Computed values

Within DFT-r2SCAN, Al₄AsIn₄P₆Sb in Cm, #8 is found to have an average bond length from Sb to its 4 closest atoms of 2.673 Å and an average bond length from As to its 4 closest atoms of 2.543 Å.

Within DFT-r2SCAN, AlIn₂PSb₂ in Pm, #6 is found to have an average bond length from Sb to its 4 closest atoms of 2.769 Å.

Within DFT-HSE06, GaAl7Sb7As in Pmm2 is found to have an average bond length from Sb to its 4 closest atoms of 2.662 Å.

Within DFT-HSE06, Ag₄AsIn₂SbSe₈ in Cm, #8 is found to have an average bond length from Sb to its 4 closest atoms of 2.749 Å and an average bond length from As to its 4 closest atoms of 2.618 Å.